Simulation summary

When gaseous RuO(OOH)F3 is calculated with PBE0-D3(BJ)//ωB97X-D3(BJ), the spin-splitting energy E(S = 1) − E(S = 0) is 33.5 kJ/mol.
We ran ωB97M-V//ωB97X-D3(BJ) on gaseous Ni(SiClF2)(tmeda)Cl (tmeda: tetramethylethylenediamine) and found that its spin-splitting energy E(S = 1) − E(S = 0) is 3.9 kJ/mol.